DFT results

## WSSe in No. 156
PBE+D3(BJ) results
energy relative to the P-6m2 order with 30% unlike pairs: -3.264 meV/atom

## NbSTe in No. 187, P-6m2 order with 5% unlike pairs
LDA results
remark: doubtful: it includes the strain energy of another functional's geometry
energy relative to the P-6m2 order with 30% unlike pairs: 3.205 meV/atom

## MoSSe in No. 164, P-3m1 order with 10% unlike pairs
PBEsol results
remark: doubtful: it includes the strain energy of another functional's geometry
energy relative to the P-6m2 order with 30% unlike pairs: -3.541 meV/atom

## Ga$_2$TeSe in No. 164, P-3m1 order with 10% unlike pairs
PBE+D3(BJ) results
energy relative to the P-6m2 order with 30% unlike pairs: -0.139 meV/atom

## NbSSe in No. 164, P-3m1 order with 15% unlike pairs
LDA results
remark: doubtful: it includes the strain energy of another functional's geometry
energy relative to the P-6m2 order with 30% unlike pairs: 1.180 meV/atom

## TaPI in No. 156
r2SCAN+D3(BJ) results
energy relative to the P-6m2 order with 30% unlike pairs: -176.9 meV/atom